Relaxed structures from a DFT study of the reaction N-H* + N-Ta(NH2)4* → (N)2Ta(NH2)3* + NH3 (condensation; following N-H* + TaCl5 → N-TaCl4* + HCl and then N-TaCl4* + NH3 → N-TaCl3(NH2)* + HCl and then N-TaCl3(NH2)* + NH3 → N-TaCl2(NH2)2* + HCl and then N-TaCl2(NH2)2* + NH3 → N-TaCl(NH2)3* + HCl and then N-TaCl(NH2)3* + NH3 → N-Ta(NH2)4* + HCl; the grafted Ta is bonded to one N of the surface) on AlN(10-10), with one NH2 on each top Al and one H on each top N

They can include metastable forms and reference structures, such as a clean host or a free molecule. Learned potentials proposed many of the starting structures, and made any amorphous part.

A slab (Al48H43N64Ta), relaxed in r2SCAN+rVV10 with the first 72 atoms held:
156
Lattice="10.556 0 0 -4.6852 8.7729 0 0 0 30" pbc="T T F"
H 1.182 0.505 6
H 3.92 1.971 6
H 6.657 3.428 6
H -1.161 4.895 6
H 1.577 6.352 6
H 4.315 7.818 6
H 2.739 0.37 6.476
H 5.476 1.83 6.475
H 8.215 3.294 6.476
H 0.396 4.754 6.476
H 3.135 6.218 6.476
H 5.872 7.679 6.476
N 1.778 0.233 6.77
N 4.515 1.695 6.77
N 7.253 3.156 6.77
N -0.566 4.62 6.77
N 2.173 6.081 6.771
N 4.91 7.544 6.77
H 8.093 1.277 7.665
H 0.274 2.738 7.665
H 3.012 4.201 7.665
H 5.75 5.662 7.665
H -2.068 7.125 7.665
H 0.67 8.586 7.665
Al 1.391 0.721 8.49
Al 4.128 2.183 8.49
Al 6.866 3.645 8.49
Al -0.952 5.107 8.49
Al 1.786 6.569 8.49
Al 4.524 8.031 8.49
N 8.298 0.921 8.608
N 0.48 2.384 8.607
N 3.218 3.846 8.607
N 5.956 5.308 8.607
N -1.863 6.77 8.607
N 0.875 8.232 8.607
N 3.023 0.95 9.423
N 5.761 2.412 9.423
N -2.057 3.875 9.423
N 0.681 5.337 9.423
N 3.418 6.799 9.423
N -4.4 8.261 9.423
Al 6.633 0.752 9.457
Al 9.371 2.214 9.457
Al 1.553 3.676 9.457
Al 4.29 5.138 9.457
Al 7.028 6.6 9.457
Al -0.79 8.062 9.457
Al 0.003 0.001 11.213
N 6.924 0.212 11.232
Al 2.741 1.463 11.213
N -0.894 1.674 11.232
Al 5.479 2.925 11.213
N 1.844 3.136 11.232
Al -2.339 4.387 11.213
N 4.581 4.598 11.232
Al 0.398 5.849 11.213
N -3.237 6.06 11.232
Al 3.136 7.311 11.213
N -0.499 7.522 11.232
Al 5.278 0.001 12.131
N 1.648 0.214 12.116
Al 8.016 1.463 12.131
N 4.386 1.676 12.116
Al 0.198 2.925 12.131
N 7.124 3.138 12.116
Al 2.936 4.387 12.131
N -0.694 4.6 12.116
Al 5.673 5.849 12.131
N 2.043 6.062 12.116
Al -2.145 7.311 12.131
N 4.781 7.524 12.116
Al 1.37 0.732 13.908
N 8.296 0.944 13.919
Al 4.107 2.193 13.907
N 0.478 2.406 13.919
Al 6.843 3.656 13.905
N 3.215 3.868 13.918
Al -0.972 5.12 13.906
N 5.951 5.331 13.918
Al 1.766 6.58 13.907
N -1.868 6.794 13.918
Al 4.502 8.042 13.908
N 0.872 8.254 13.919
Al 6.649 0.728 14.818
N 3.014 0.943 14.808
Al -1.166 2.194 14.816
N 5.754 2.402 14.805
Al 1.571 3.657 14.821
N 8.491 3.864 14.801
Al 4.306 5.117 14.821
N 0.674 5.329 14.803
Al -3.513 6.582 14.819
N 3.412 6.793 14.812
Al -0.774 8.043 14.824
N -4.41 8.256 14.816
Al 10.543 0.022 16.593
N 6.935 0.216 16.609
Al 2.732 1.484 16.587
N -0.888 1.685 16.615
Al 5.46 2.938 16.581
N 1.851 3.14 16.608
Al -2.355 4.411 16.572
N 4.589 4.595 16.603
Al 0.384 5.877 16.58
N -3.233 6.064 16.602
Al 3.113 7.322 16.593
N -0.497 7.529 16.605
N 1.649 0.199 17.44
N 4.397 1.651 17.433
N 7.134 3.113 17.432
N -0.697 4.589 17.419
N 2.047 6.028 17.43
N 4.788 7.491 17.443
Al 8.02 1.455 17.494
Al 0.22 2.94 17.533
Al 5.698 5.813 17.531
Al -2.127 7.292 17.542
Al 2.959 4.367 17.554
Al 0.608 8.746 17.574
H -0.913 4.979 18.35
H 1.486 0.497 18.406
H 4.194 1.967 18.389
H 6.902 3.482 18.366
H 1.865 6.4 18.375
H 4.647 7.7 18.434
N 6.083 5.289 19.238
N 8.463 1.113 19.317
N 0.467 2.521 19.307
N 3.287 3.868 19.277
N -1.771 6.781 19.258
N 0.938 8.267 19.261
H 9.417 1.474 19.507
H 8.482 0.118 19.623
H 1.443 2.493 19.597
H 4.253 3.909 19.583
H 7.032 5.438 19.562
H -0.897 7.206 19.575
H 0.013 3.119 19.99
H 2.725 4.321 19.995
H 5.461 5.515 20.002
H -2.445 6.979 19.988
H 7.812 1.45 20.082
H 0.547 5.447 20.421
N 1.198 5.911 21.043
N 3.543 7.6 21.044
Ta 1.457 7.939 20.974
H 3.818 6.631 21.144
H 5.989 1.833 21.391
N 6.718 1.137 21.515
H 4.149 8.156 21.637
H 1.32 5.335 21.867
H 7.122 1.311 22.43
N -0.023 8.143 22.358
H -0.709 7.429 22.554
H 4.382 0.243 22.779

A slab (Al48H43N64Ta), relaxed in r2SCAN+rVV10 with the first 72 atoms held:
156
Lattice="10.556 0 0 -4.6852 8.7729 0 0 0 30" pbc="T T F"
H 1.182 0.505 6
H 3.92 1.971 6
H 6.657 3.428 6
H -1.161 4.895 6
H 1.577 6.352 6
H 4.315 7.818 6
H 2.739 0.37 6.476
H 5.476 1.83 6.475
H 8.215 3.294 6.476
H 0.396 4.754 6.476
H 3.135 6.218 6.476
H 5.872 7.679 6.476
N 1.778 0.233 6.77
N 4.515 1.695 6.77
N 7.253 3.156 6.77
N -0.566 4.62 6.77
N 2.173 6.081 6.771
N 4.91 7.544 6.77
H 8.093 1.277 7.665
H 0.274 2.738 7.665
H 3.012 4.201 7.665
H 5.75 5.662 7.665
H -2.068 7.125 7.665
H 0.67 8.586 7.665
Al 1.391 0.721 8.49
Al 4.128 2.183 8.49
Al 6.866 3.645 8.49
Al -0.952 5.107 8.49
Al 1.786 6.569 8.49
Al 4.524 8.031 8.49
N 8.298 0.921 8.608
N 0.48 2.384 8.607
N 3.218 3.846 8.607
N 5.956 5.308 8.607
N -1.863 6.77 8.607
N 0.875 8.232 8.607
N 3.023 0.95 9.423
N 5.761 2.412 9.423
N -2.057 3.875 9.423
N 0.681 5.337 9.423
N 3.418 6.799 9.423
N -4.4 8.261 9.423
Al 6.633 0.752 9.457
Al 9.371 2.214 9.457
Al 1.553 3.676 9.457
Al 4.29 5.138 9.457
Al 7.028 6.6 9.457
Al -0.79 8.062 9.457
Al 0.003 0.001 11.213
N 6.924 0.212 11.232
Al 2.741 1.463 11.213
N -0.894 1.674 11.232
Al 5.479 2.925 11.213
N 1.844 3.136 11.232
Al -2.339 4.387 11.213
N 4.581 4.598 11.232
Al 0.398 5.849 11.213
N -3.237 6.06 11.232
Al 3.136 7.311 11.213
N -0.499 7.522 11.232
Al 5.278 0.001 12.131
N 1.648 0.214 12.116
Al 8.016 1.463 12.131
N 4.386 1.676 12.116
Al 0.198 2.925 12.131
N 7.124 3.138 12.116
Al 2.936 4.387 12.131
N -0.694 4.6 12.116
Al 5.673 5.849 12.131
N 2.043 6.062 12.116
Al -2.145 7.311 12.131
N 4.781 7.524 12.116
Al 1.37 0.732 13.908
N 8.296 0.944 13.92
Al 4.106 2.194 13.906
N 0.477 2.405 13.919
Al 6.845 3.656 13.905
N 3.214 3.868 13.918
Al -0.971 5.12 13.905
N 5.949 5.33 13.919
Al 1.768 6.58 13.907
N -1.868 6.794 13.918
Al 4.503 8.042 13.909
N 0.872 8.254 13.918
Al 6.648 0.728 14.818
N 3.015 0.944 14.811
Al -1.166 2.193 14.819
N 5.753 2.402 14.805
Al 1.569 3.656 14.82
N -2.063 3.864 14.799
Al 4.304 5.116 14.824
N 0.676 5.33 14.8
Al -3.514 6.582 14.818
N 3.413 6.793 14.812
Al -0.773 8.043 14.821
N -4.409 8.258 14.816
Al 10.543 0.019 16.595
N 6.935 0.216 16.608
Al 2.73 1.483 16.588
N -0.888 1.678 16.62
Al 5.462 2.946 16.578
N 1.847 3.132 16.605
Al -2.353 4.413 16.572
N 4.577 4.593 16.611
Al 0.386 5.876 16.577
N 7.315 6.063 16.6
Al 3.12 7.325 16.594
N -0.496 7.531 16.6
N 1.659 0.189 17.44
N 4.399 1.652 17.433
N 7.13 3.123 17.423
N -0.686 4.58 17.408
N 2.049 6.036 17.429
N 4.79 7.504 17.449
Al 8.01 1.465 17.492
Al 0.217 2.931 17.539
Al 5.69 5.817 17.537
Al -2.121 7.269 17.535
Al 2.942 4.367 17.555
Al 0.616 8.735 17.571
H -0.887 5.001 18.33
H 1.512 0.423 18.423
H 4.272 1.918 18.411
H 6.932 3.536 18.35
H 1.831 6.401 18.369
H 4.617 7.704 18.441
N 5.964 5.233 19.245
N -1.844 6.73 19.23
N 8.354 1.177 19.338
N 0.301 2.552 19.343
N 3.159 4.079 19.333
N 0.909 8.278 19.27
H 9.266 1.646 19.558
H 5.104 4.831 19.619
H 8.407 0.177 19.703
H 1.127 2.086 19.702
H 3.488 3.249 19.806
H -2.395 6.096 19.784
H -1.056 7.081 19.759
H 0.24 3.395 19.91
H 2.436 4.497 19.919
H 6.302 5.887 19.939
H 7.641 1.556 19.968
H 3.677 6.538 20.201
N 3.497 7.448 20.621
Ta 1.406 7.876 20.978
N 1.298 5.821 21.287
H 4.119 7.499 21.423
H -1.183 8.514 21.527
H 0.443 5.445 21.679
H 2.081 5.363 21.736
N 6.958 0.677 21.986
N -0.326 8.201 21.96
H 7.941 0.807 22.177
H 6.416 1.289 22.577
H -0.486 8.088 22.953

A slab (Al48H43N64Ta), relaxed in r2SCAN+rVV10 with the first 72 atoms held:
156
Lattice="10.556 0 0 -4.6852 8.7729 0 0 0 30" pbc="T T F"
H 1.182 0.505 6
H 3.92 1.971 6
H 6.657 3.428 6
H -1.161 4.895 6
H 1.577 6.352 6
H 4.315 7.818 6
H 2.739 0.37 6.476
H 5.476 1.83 6.475
H 8.215 3.294 6.476
H 0.396 4.754 6.476
H 3.135 6.218 6.476
H 5.872 7.679 6.476
N 1.778 0.233 6.77
N 4.515 1.695 6.77
N 7.253 3.156 6.77
N -0.566 4.62 6.77
N 2.173 6.081 6.771
N 4.91 7.544 6.77
H 8.093 1.277 7.665
H 0.274 2.738 7.665
H 3.012 4.201 7.665
H 5.75 5.662 7.665
H -2.068 7.125 7.665
H 0.67 8.586 7.665
Al 1.391 0.721 8.49
Al 4.128 2.183 8.49
Al 6.866 3.645 8.49
Al -0.952 5.107 8.49
Al 1.786 6.569 8.49
Al 4.524 8.031 8.49
N 8.298 0.921 8.608
N 0.48 2.384 8.607
N 3.218 3.846 8.607
N 5.956 5.308 8.607
N -1.863 6.77 8.607
N 0.875 8.232 8.607
N 3.023 0.95 9.423
N 5.761 2.412 9.423
N -2.057 3.875 9.423
N 0.681 5.337 9.423
N 3.418 6.799 9.423
N -4.4 8.261 9.423
Al 6.633 0.752 9.457
Al 9.371 2.214 9.457
Al 1.553 3.676 9.457
Al 4.29 5.138 9.457
Al 7.028 6.6 9.457
Al -0.79 8.062 9.457
Al 0.003 0.001 11.213
N 6.924 0.212 11.232
Al 2.741 1.463 11.213
N -0.894 1.674 11.232
Al 5.479 2.925 11.213
N 1.844 3.136 11.232
Al -2.339 4.387 11.213
N 4.581 4.598 11.232
Al 0.398 5.849 11.213
N -3.237 6.06 11.232
Al 3.136 7.311 11.213
N -0.499 7.522 11.232
Al 5.278 0.001 12.131
N 1.648 0.214 12.116
Al 8.016 1.463 12.131
N 4.386 1.676 12.116
Al 0.198 2.925 12.131
N 7.124 3.138 12.116
Al 2.936 4.387 12.131
N -0.694 4.6 12.116
Al 5.673 5.849 12.131
N 2.043 6.062 12.116
Al -2.145 7.311 12.131
N 4.781 7.524 12.116
Al 1.371 0.732 13.906
N 8.293 0.944 13.92
Al 4.107 2.194 13.907
N 0.479 2.407 13.919
Al 6.843 3.655 13.905
N 3.214 3.868 13.921
Al -0.972 5.119 13.905
N 5.949 5.329 13.918
Al 1.764 6.581 13.906
N -1.865 6.794 13.92
Al 4.501 8.043 13.906
N 0.871 8.255 13.921
Al 6.647 0.733 14.825
N 3.016 0.943 14.808
Al -1.168 2.195 14.817
N 5.752 2.407 14.808
Al 1.571 3.655 14.825
N -2.065 3.866 14.798
Al 4.306 5.117 14.823
N 0.674 5.329 14.806
Al -3.513 6.58 14.815
N 3.41 6.792 14.805
Al -0.772 8.043 14.828
N -4.407 8.255 14.803
Al -0.012 0.026 16.577
N 6.925 0.221 16.613
Al 2.732 1.478 16.587
N -0.883 1.687 16.605
Al 5.461 2.941 16.586
N 1.856 3.141 16.618
Al -2.351 4.405 16.57
N 4.584 4.601 16.615
Al 0.377 5.872 16.58
N 7.318 6.057 16.598
Al 3.113 7.337 16.578
N -0.497 7.528 16.617
N 1.652 0.187 17.432
N 4.395 1.654 17.437
N 7.135 3.113 17.427
N -0.69 4.574 17.422
N 2.04 6.05 17.429
N 4.788 7.495 17.416
Al 8.042 1.437 17.535
Al 0.22 2.917 17.542
Al 2.947 4.384 17.544
Al 5.692 5.834 17.531
Al -2.137 7.287 17.533
Al 0.613 8.749 17.583
H 1.454 0.533 18.379
H 4.178 1.971 18.39
H 6.953 3.455 18.375
H -0.908 4.944 18.358
H 1.864 6.419 18.373
H 4.601 7.87 18.352
N -1.778 6.707 19.235
N 8.41 1.015 19.271
N 0.572 2.427 19.271
N 3.302 3.963 19.298
N 6.027 5.353 19.28
N 0.91 8.333 19.32
H 7.007 5.416 19.542
H -0.854 7.053 19.494
H 9.367 1.059 19.601
H 1.527 2.539 19.593
H 4.215 4.303 19.588
H 7.901 0.281 19.751
H -0.038 2.705 20.028
H 2.635 4.272 19.997
H 5.51 5.822 20.016
H -2.385 7.006 19.99
H 5.658 2.892 20.242
H 7.095 2.066 20.331
H 3.517 2.167 20.754
N 6.175 2.202 20.784
Ta 5.277 0.076 21.037
N 3.636 1.259 21.189
H 2.725 0.845 21.339
H -0.407 6.358 21.511
H 6.318 2.609 21.702
N -0.16 7.242 21.935
N 6.954 0.092 22.219
H 7.731 0.737 22.207
H 2.563 8.016 22.68
H -0.35 7.202 22.928

A slab (Al48H40N63Ta), relaxed in r2SCAN+rVV10 with the first 72 atoms held:
152
Lattice="10.556 0 0 -4.6852 8.7729 0 0 0 30" pbc="T T F"
H 1.182 0.505 6
H 3.92 1.971 6
H 6.657 3.428 6
H -1.161 4.895 6
H 1.577 6.352 6
H 4.315 7.818 6
H 2.739 0.37 6.476
H 5.476 1.83 6.475
H 8.215 3.294 6.476
H 0.396 4.754 6.476
H 3.135 6.218 6.476
H 5.872 7.679 6.476
N 1.778 0.233 6.77
N 4.515 1.695 6.77
N 7.253 3.156 6.77
N -0.566 4.62 6.77
N 2.173 6.081 6.771
N 4.91 7.544 6.77
H 8.093 1.277 7.665
H 0.274 2.738 7.665
H 3.012 4.201 7.665
H 5.75 5.662 7.665
H -2.068 7.125 7.665
H 0.67 8.586 7.665
Al 1.391 0.721 8.49
Al 4.128 2.183 8.49
Al 6.866 3.645 8.49
Al -0.952 5.107 8.49
Al 1.786 6.569 8.49
Al 4.524 8.031 8.49
N 8.298 0.921 8.608
N 0.48 2.384 8.607
N 3.218 3.846 8.607
N 5.956 5.308 8.607
N -1.863 6.77 8.607
N 0.875 8.232 8.607
N 3.023 0.95 9.423
N 5.761 2.412 9.423
N -2.057 3.875 9.423
N 0.681 5.337 9.423
N 3.418 6.799 9.423
N -4.4 8.261 9.423
Al 6.633 0.752 9.457
Al 9.371 2.214 9.457
Al 1.553 3.676 9.457
Al 4.29 5.138 9.457
Al 7.028 6.6 9.457
Al -0.79 8.062 9.457
Al 0.003 0.001 11.213
N 6.924 0.212 11.232
Al 2.741 1.463 11.213
N -0.894 1.674 11.232
Al 5.479 2.925 11.213
N 1.844 3.136 11.232
Al -2.339 4.387 11.213
N 4.581 4.598 11.232
Al 0.398 5.849 11.213
N -3.237 6.06 11.232
Al 3.136 7.311 11.213
N -0.499 7.522 11.232
Al 5.278 0.001 12.131
N 1.648 0.214 12.116
Al 8.016 1.463 12.131
N 4.386 1.676 12.116
Al 0.198 2.925 12.131
N 7.124 3.138 12.116
Al 2.936 4.387 12.131
N -0.694 4.6 12.116
Al 5.673 5.849 12.131
N 2.043 6.062 12.116
Al -2.145 7.311 12.131
N 4.781 7.524 12.116
Al 1.37 0.734 13.904
N 8.292 0.944 13.921
Al 4.11 2.196 13.904
N 0.474 2.407 13.923
Al 6.848 3.658 13.908
N 3.213 3.869 13.922
Al -0.971 5.119 13.907
N 5.95 5.329 13.921
Al 1.765 6.58 13.907
N -1.87 6.79 13.916
Al 4.502 8.043 13.903
N 0.871 8.254 13.918
Al 6.646 0.729 14.823
N 3.017 0.946 14.798
Al 9.382 2.194 14.823
N 5.757 2.407 14.806
Al 1.567 3.657 14.824
N -2.063 3.872 14.812
Al 4.306 5.117 14.825
N 0.675 5.33 14.809
Al -3.513 6.579 14.821
N 3.413 6.791 14.806
Al -0.777 8.041 14.815
N -4.407 8.253 14.798
Al 10.54 0.021 16.568
N 6.919 0.21 16.612
Al 2.735 1.487 16.571
N 9.653 1.672 16.613
Al 5.469 2.944 16.581
N 1.844 3.138 16.617
Al -2.348 4.417 16.591
N 4.58 4.598 16.619
Al 0.384 5.875 16.586
N 7.312 6.065 16.614
Al 3.126 7.337 16.58
N -0.51 7.522 16.594
N 1.656 0.2 17.405
N 4.4 1.651 17.424
N 7.136 3.125 17.431
N -0.674 4.573 17.443
N 2.06 6.046 17.431
N 4.796 7.509 17.432
Al 0.205 2.892 17.538
Al 2.944 4.369 17.546
Al 5.677 5.833 17.547
Al -2.137 7.296 17.542
Al 8.013 1.438 17.551
Al 0.597 8.741 17.554
H 1.469 0.542 18.351
H 4.223 2.026 18.364
H 6.978 3.473 18.382
H -0.827 4.922 18.398
H 1.854 6.419 18.366
H 4.594 7.889 18.368
N 8.208 0.858 19.276
N 0.446 2.303 19.279
N 3.15 3.78 19.276
N 5.904 5.303 19.285
N -1.935 6.856 19.305
N 0.746 8.202 19.273
H -0.2 1.563 19.544
H 7.405 0.312 19.594
H 2.404 3.183 19.621
H 5.376 4.501 19.607
H -2.623 6.184 19.644
H 8.395 1.534 20.007
H 0.348 3.027 19.985
H 3.429 4.41 20.015
H 5.903 5.982 20.036
H 2.481 0.922 20.163
H 1.385 5.225 20.266
Ta -0.369 7.354 20.417
N 0.525 5.564 20.678
N 3.153 0.6 20.858
H 3.813 1.361 20.989
H 0.265 4.954 21.444
H 2.631 0.495 21.722
N -0.261 7.63 22.469
H 0.383 7.059 22.999
H -0.414 8.476 23

A slab (Al48H40N63Ta), relaxed in r2SCAN+rVV10 with the first 72 atoms held:
152
Lattice="10.556 0 0 -4.6852 8.7729 0 0 0 30" pbc="T T F"
H 1.182 0.505 6
H 3.92 1.971 6
H 6.657 3.428 6
H -1.161 4.895 6
H 1.577 6.352 6
H 4.315 7.818 6
H 2.739 0.37 6.476
H 5.476 1.83 6.475
H 8.215 3.294 6.476
H 0.396 4.754 6.476
H 3.135 6.218 6.476
H 5.872 7.679 6.476
N 1.778 0.233 6.77
N 4.515 1.695 6.77
N 7.253 3.156 6.77
N -0.566 4.62 6.77
N 2.173 6.081 6.771
N 4.91 7.544 6.77
H 8.093 1.277 7.665
H 0.274 2.738 7.665
H 3.012 4.201 7.665
H 5.75 5.662 7.665
H -2.068 7.125 7.665
H 0.67 8.586 7.665
Al 1.391 0.721 8.49
Al 4.128 2.183 8.49
Al 6.866 3.645 8.49
Al -0.952 5.107 8.49
Al 1.786 6.569 8.49
Al 4.524 8.031 8.49
N 8.298 0.921 8.608
N 0.48 2.384 8.607
N 3.218 3.846 8.607
N 5.956 5.308 8.607
N -1.863 6.77 8.607
N 0.875 8.232 8.607
N 3.023 0.95 9.423
N 5.761 2.412 9.423
N -2.057 3.875 9.423
N 0.681 5.337 9.423
N 3.418 6.799 9.423
N -4.4 8.261 9.423
Al 6.633 0.752 9.457
Al 9.371 2.214 9.457
Al 1.553 3.676 9.457
Al 4.29 5.138 9.457
Al 7.028 6.6 9.457
Al -0.79 8.062 9.457
Al 0.003 0.001 11.213
N 6.924 0.212 11.232
Al 2.741 1.463 11.213
N -0.894 1.674 11.232
Al 5.479 2.925 11.213
N 1.844 3.136 11.232
Al -2.339 4.387 11.213
N 4.581 4.598 11.232
Al 0.398 5.849 11.213
N -3.237 6.06 11.232
Al 3.136 7.311 11.213
N -0.499 7.522 11.232
Al 5.278 0.001 12.131
N 1.648 0.214 12.116
Al 8.016 1.463 12.131
N 4.386 1.676 12.116
Al 0.198 2.925 12.131
N 7.124 3.138 12.116
Al 2.936 4.387 12.131
N -0.694 4.6 12.116
Al 5.673 5.849 12.131
N 2.043 6.062 12.116
Al -2.145 7.311 12.131
N 4.781 7.524 12.116
Al 1.37 0.734 13.903
N 8.292 0.944 13.92
Al 4.11 2.196 13.905
N 0.474 2.407 13.922
Al 6.848 3.657 13.908
N 3.213 3.868 13.921
Al -0.971 5.119 13.908
N 5.95 5.329 13.92
Al 1.765 6.58 13.907
N -1.869 6.79 13.916
Al 4.502 8.043 13.904
N 0.871 8.254 13.918
Al 6.646 0.728 14.824
N 3.017 0.946 14.798
Al 9.382 2.194 14.824
N 5.757 2.407 14.806
Al 1.567 3.656 14.824
N -2.063 3.871 14.813
Al 4.306 5.116 14.824
N 0.675 5.329 14.809
Al -3.512 6.578 14.821
N 3.413 6.791 14.805
Al -0.777 8.041 14.815
N -4.406 8.253 14.797
Al 10.541 0.02 16.567
N 6.919 0.21 16.612
Al 2.735 1.487 16.571
N 9.653 1.671 16.613
Al 5.47 2.943 16.582
N 1.845 3.138 16.617
Al -2.347 4.416 16.592
N 4.58 4.596 16.618
Al 0.385 5.874 16.587
N 7.313 6.064 16.613
Al 3.126 7.336 16.579
N -0.51 7.521 16.594
N 1.656 0.199 17.404
N 4.4 1.65 17.424
N 7.137 3.124 17.435
N -0.674 4.573 17.443
N 2.062 6.046 17.43
N 4.796 7.509 17.427
Al 0.206 2.892 17.538
Al 2.946 4.369 17.547
Al 5.674 5.835 17.544
Al -2.137 7.295 17.541
Al 8.015 1.436 17.552
Al 0.597 8.741 17.554
H 1.472 0.538 18.352
H 4.221 2.026 18.363
H 6.982 3.468 18.388
H -0.828 4.921 18.398
H 1.858 6.418 18.366
H 4.589 7.891 18.362
N 8.211 0.839 19.271
N 0.448 2.305 19.279
N 3.151 3.775 19.274
N 5.892 5.324 19.289
N -1.935 6.856 19.304
N 0.746 8.202 19.273
H -0.182 1.551 19.541
H 7.401 0.305 19.591
H 2.399 3.187 19.622
H 5.398 4.503 19.615
H -2.635 6.197 19.646
H 8.435 1.489 20.014
H 0.333 3.026 19.986
H 3.444 4.4 20.013
H 5.861 6.008 20.034
H 2.504 0.932 20.16
H 1.392 5.224 20.262
Ta -0.369 7.35 20.416
N 0.531 5.561 20.674
N 3.156 0.592 20.866
H 3.819 1.345 21.027
H 0.277 4.954 21.444
H 2.612 0.476 21.715
N -0.261 7.616 22.469
H 0.386 7.048 22.999
H -0.435 8.452 23.009

A slab (Al48H40N63Ta), relaxed in r2SCAN+rVV10 with the first 72 atoms held:
152
Lattice="10.556 0 0 -4.6852 8.7729 0 0 0 30" pbc="T T F"
H 1.182 0.505 6
H 3.92 1.971 6
H 6.657 3.428 6
H -1.161 4.895 6
H 1.577 6.352 6
H 4.315 7.818 6
H 2.739 0.37 6.476
H 5.476 1.83 6.475
H 8.215 3.294 6.476
H 0.396 4.754 6.476
H 3.135 6.218 6.476
H 5.872 7.679 6.476
N 1.778 0.233 6.77
N 4.515 1.695 6.77
N 7.253 3.156 6.77
N -0.566 4.62 6.77
N 2.173 6.081 6.771
N 4.91 7.544 6.77
H 8.093 1.277 7.665
H 0.274 2.738 7.665
H 3.012 4.201 7.665
H 5.75 5.662 7.665
H -2.068 7.125 7.665
H 0.67 8.586 7.665
Al 1.391 0.721 8.49
Al 4.128 2.183 8.49
Al 6.866 3.645 8.49
Al -0.952 5.107 8.49
Al 1.786 6.569 8.49
Al 4.524 8.031 8.49
N 8.298 0.921 8.608
N 0.48 2.384 8.607
N 3.218 3.846 8.607
N 5.956 5.308 8.607
N -1.863 6.77 8.607
N 0.875 8.232 8.607
N 3.023 0.95 9.423
N 5.761 2.412 9.423
N -2.057 3.875 9.423
N 0.681 5.337 9.423
N 3.418 6.799 9.423
N -4.4 8.261 9.423
Al 6.633 0.752 9.457
Al 9.371 2.214 9.457
Al 1.553 3.676 9.457
Al 4.29 5.138 9.457
Al 7.028 6.6 9.457
Al -0.79 8.062 9.457
Al 0.003 0.001 11.213
N 6.924 0.212 11.232
Al 2.741 1.463 11.213
N -0.894 1.674 11.232
Al 5.479 2.925 11.213
N 1.844 3.136 11.232
Al -2.339 4.387 11.213
N 4.581 4.598 11.232
Al 0.398 5.849 11.213
N -3.237 6.06 11.232
Al 3.136 7.311 11.213
N -0.499 7.522 11.232
Al 5.278 0.001 12.131
N 1.648 0.214 12.116
Al 8.016 1.463 12.131
N 4.386 1.676 12.116
Al 0.198 2.925 12.131
N 7.124 3.138 12.116
Al 2.936 4.387 12.131
N -0.694 4.6 12.116
Al 5.673 5.849 12.131
N 2.043 6.062 12.116
Al -2.145 7.311 12.131
N 4.781 7.524 12.116
Al 1.369 0.732 13.904
N 8.293 0.944 13.919
Al 4.11 2.196 13.902
N 0.475 2.406 13.922
Al 6.849 3.657 13.908
N 3.213 3.869 13.921
Al -0.971 5.12 13.907
N 5.952 5.329 13.922
Al 1.765 6.58 13.908
N -1.869 6.792 13.918
Al 4.501 8.042 13.903
N 0.87 8.252 13.919
Al 6.647 0.729 14.823
N 3.019 0.945 14.797
Al 9.382 2.195 14.822
N 5.754 2.405 14.8
Al 1.567 3.658 14.822
N -2.059 3.874 14.811
Al 4.306 5.118 14.824
N 0.673 5.33 14.811
Al -3.512 6.578 14.824
N 3.413 6.791 14.805
Al -0.777 8.04 14.819
N 6.147 8.251 14.797
Al 10.531 0.017 16.566
N 6.923 0.206 16.608
Al 2.736 1.491 16.566
N 9.653 1.672 16.61
Al 5.47 2.944 16.575
N 1.845 3.142 16.616
Al -2.345 4.413 16.592
N 4.578 4.599 16.617
Al 0.385 5.872 16.589
N -3.231 6.068 16.619
Al 3.13 7.333 16.582
N -0.511 7.519 16.607
N 1.643 0.214 17.385
N 4.401 1.65 17.425
N 7.142 3.111 17.405
N 2.059 6.047 17.428
N 4.8 7.493 17.434
Al 8.014 1.438 17.548
Al 0.208 2.888 17.537
Al 2.943 4.373 17.541
N -0.675 4.575 17.456
Al -2.145 7.319 17.54
Al 5.693 5.817 17.552
Al 0.606 8.741 17.554
H 1.477 0.557 18.335
H 6.923 3.49 18.336
H 4.229 2.031 18.363
H -0.81 4.898 18.423
H 1.854 6.414 18.365
H 4.609 7.866 18.375
N 5.965 5.228 19.249
N 8.227 0.866 19.273
N 0.466 2.294 19.276
N 3.169 3.822 19.282
N 0.8 8.197 19.27
N -2.006 7.037 19.351
H -0.185 1.555 19.537
H 7.435 0.309 19.598
H 2.418 3.241 19.641
H 5.366 4.561 19.711
H 6.805 5.371 19.789
H -2.907 7.09 19.821
H 8.413 1.544 20.002
H 0.368 3.014 19.985
H 3.423 4.489 20
H 2.454 1.011 20.223
H 1.326 5.267 20.344
Ta -0.37 7.435 20.414
N 0.401 5.575 20.611
H 3.876 1.494 20.84
N 3.206 0.73 20.853
H 0.005 4.907 21.261
H 2.801 0.699 21.783
N -0.154 7.779 22.436
H 0.476 7.172 22.944
H -0.156 8.671 22.91
